crystal	space group	case	method	remark	ionization energy [eV]	expt.
beta-MgCl₂	P3̄m1, #164	2D form, number of layers: 1	PBE+D3	-	8.29	-
(001)-oriented orthorhombic CuSrO₂ surface	-	t_film = 8.0 Å	optB86b-vdW	-	4.17	-
hafnium zirconium oxide HfZrO₄	I4̄m2, #119	(100) facet, t_film = 4.0 Å	HSE06@PBE	-	8.56	-
indium gallium arsenide InGaAs₂	P3m1, #156	(112̄0) facet, t_film = 10.3 Å	DFT (r2SCAN)	-	5.22	-
Sn3SSe5	Cm	sheet, 2 layers	r2SCAN+D3(BJ)	doubtful	6.24	-
(0001)-oriented beta-Ge₃N₄ surface	P6₃/m, #176	t_film = 6.2 Å	DFT-PBEsol	-	6.23	-
copper iodide CuI	P4/nmm, #129	2D form, number of layers: 1	r2SCAN+D3(BJ)	-	4.90	CuI (F-43m): ionisation energy 5.2 eV
MgHg4S5	R3m	(11-20) surface, 8.4 Å film	DFT-PBE	-	5.76	-
Sn3S5Se	R3	sheet, 1 layer	HSE06@PBE	doubtful	7.17	-
strontium titanium nickel antimonide SrTiNi₂Sb₂	R3m, #160	(112̄0) facet, t_film = 4.3 Å	DFT-PBE	-	3.65	-
sellaite (MgF₂)	-	(001) facet, t_film = 7.5 Å	DFT (LDA)	-	7.99	-
mercury zinc telluride HgZn₅Te₆	Cm, #8	(010) facet, t_film = 19.5 Å	DFT-PBEsol	-	5.04	-
1T-HfS2	P-3m1	sheet, 1 layer	hybrid DFT (HSE06)	-	6.93	-
CdZnSSe	R3m	(11-20) surface, 8.1 Å film	PW91	-	5.90	-
Sn₂HfS₅Se	-	2D form	DFT-PBEsol	-	6.11	-
indium telluride InTe	P6̄m2, #187	2D form, number of layers: 1	PBE+D3(BJ)	-	5.46	-
PtSSe	P2₁/m, #11	2D form, 2 ML	DFT (r2SCAN)	-	5.61	-
bismuth telluride Bi₂Te₃	-	2D form	DFT-PBEsol	-	5.38	-
rutile GeO2	P42/mnm	(001) surface, 4.3 Å film	DFT-PBE	-	6.87	-
(100)-oriented t-ZrO₂ surface	-	t_film = 3.6 Å	DFT-PBE	-	6.24	-
Cr₂Cl₃Br₃	R3, #146	2D form, 2 ML	MS2	doubtful	6.63	-
reidite (ZrSiO₄)	-	(001) facet, t_film = 7.8 Å	HSE06@PBE	-	8.70	-
BiSbS₃	Cm, #8	2D form, number of layers: 1	DFT (LDA)	-	5.98	-
Ge4Si3C	Cm	(010) surface, 9.4 Å film	SCAN	-	4.97	-